Simulation summary

RPA@r2SCAN run on Ta3TiC2Pb2 [P3m1] finished: heat of formation = -0.4 eV atom⁻¹
HSE06 run on Cu3SbTe4 [C2/m] (remark: doubtful: it includes the strain energy of another functional's geometry) finished: heat of formation = 0.0 eV atom⁻¹
PBEsol run on Ni2Ge (nickel germanide) [P4/nmm] finished: heat of formation = -0.3 eV atom⁻¹; vs lab value: Ni2Ge (Pnma): formation enthalpy = -26.3 kcal/mol (298 K)
LDA run on intermetallic Mo8Ni [I4/mmm] (remark: doubtful: it includes the strain energy of another functional's geometry) finished: heat of formation = 0.1 eV atom⁻¹
HSE06 run on LuGaO3 (lutetium gallium oxide) [Pm-3m] finished: heat of formation = -2.5 eV atom⁻¹
MACE-MPA-0 (machine-learned potential) run on Sn3O4 (tin oxide) [Pbam] finished: heat of formation = -1.5 eV atom⁻¹
LDA run on intermetallic ScCu4Sn [F-43m] (remark: doubtful: it includes the strain energy of another functional's geometry) finished: heat of formation = -0.2 eV atom⁻¹
HSE06 run on Nb2CoTa5 [Imm2] (remark: doubtful: it includes the strain energy of another functional's geometry) finished: heat of formation = 0.1 eV atom⁻¹
HSE06 run on intermetallic Fe3CoPtNi7 [Pmmm] finished: heat of formation = -0.3 eV atom⁻¹
PBEsol run on intermetallic V6AlGa [Amm2] finished: heat of formation = -0.2 eV atom⁻¹
r2SCAN run on Sc3NiGa3Ge2 (scandium nickel gallium germanide) [P-62m] finished: heat of formation = -0.7 eV atom⁻¹
PBEsol run on KBa2O6Br [Fm-3m] finished: heat of formation = -1.5 eV atom⁻¹
PET-MAD-S 1.6+D3(BJ) (machine-learned potential) run on BiSb3As4Se4 [Cm] finished: heat of formation = -0.1 eV atom⁻¹
r2SCAN+rVV10 run on SnZrS3Te [P3m1] finished: heat of formation = -1.0 eV atom⁻¹
HSE06 run on Lu3TiSn2N2 (lutetium titanium tin nitride) [P3m1] finished: heat of formation = -1.1 eV atom⁻¹
TM run on intermetallic MnFe4 [C2/m] (remark: doubtful: it includes the strain energy of another functional's geometry) finished: heat of formation = 0.0 eV atom⁻¹
vdW-DF3-opt1 run on InBNSb [P3m1] (remark: doubtful: it includes the strain energy of another functional's geometry) finished: heat of formation = 0.3 eV atom⁻¹
r2SCAN run on intermetallic Ta7Ni6 [R-3m] finished: heat of formation = -0.3 eV atom⁻¹
HSE06 run on CaHfCl6 (calcium hafnium chloride) [R-3] finished: heat of formation = -2.2 eV atom⁻¹
r2SCAN run on intermetallic Hf5NbCo4 [P4/mmm] finished: heat of formation = -0.3 eV atom⁻¹
PBEsol run on CuAlBr4 (copper aluminum bromide) [I-4] finished: heat of formation = -1.0 eV atom⁻¹
PET-MAD-S 1.6 (machine-learned potential) run on Sc2Au4Cd3 [P-3m1] finished: heat of formation = -0.5 eV atom⁻¹
HSE06 run on Li2HgSnS2Te2 [C2] finished: heat of formation = -0.7 eV atom⁻¹
SevenNet-0+D3(BJ) (machine-learned potential) run on NaZrPO5 [C2/c] finished: heat of formation = -2.8 eV atom⁻¹